First-principles data

## ordered SnS0.5Te0.5 (11-20) surface (space group No. 166), thickness t = 8.5 Å
SCAN results
ionization energy: 4.62 eV

## Sn2KRbO3 (space group No. 166)
PBE+D3(BJ) results
E_f: -1.50 eV atom⁻¹